Simulation summary

ZnO(0001) with a NbCrN overlayer; r2SCAN with HSE06 band edges (remark: this method failed its lab check); electron barrier: -0.65 eV; hole barrier: 3.15 eV
bixbyite-structured In$_2$O$_3$(110) with a Pd(001) overlayer; r2SCAN+rVV10 with HSE06 band edges; electron barrier: 0.27 eV
TiO2-terminated BaTiO$_3$(001) with a Nb(110) overlayer; r2SCAN+rVV10 with HSE06 band edges; electron barrier: 0.08 eV
P4$_1$2$_1$2 SiO$_2$(101) on P4$_2$/mbc SeO$_2$(100); r2SCAN+rVV10; work of separation: 2.11 J/m²; shortest distance across: 1.66 Å; interface dipole: 0.76 eV
AlAs/GaP heterojunction (substrate: GaP$_{0.875}$Sb$_{0.125}$(001)); HSE06 + spin-orbit coupling; electron barrier from the first layer into the second: 0.268 eV; hole barrier from the first layer into the second: -0.042 eV; computed first layer's gap: 1.761 eV; computed second layer's gap: 1.987 eV
crystalline MoRu gate on ZrO$_2$; r2SCAN (remark: a learned potential made the glass); work function of the parted electrode: 4.555 eV; unrelaxed work of separation: 2.719 J/m²
Nb(110) on Zr-ended CaZrO3(010) (orthorhombic perovskite structure); r2SCAN+rVV10; spacing: 2.10 Å
β-AlGaO$_3$/β-AlGa$_{0.5}$In$_{0.5}$O$_3$ heterojunction (substrate: β-Ga$_2$O$_3$($\bar{2}$01)); a dielectric-dependent hybrid + spin-orbit coupling (remark: this method failed a lab check: barrier for holes); hole barrier from the first layer into the second: -0.406 eV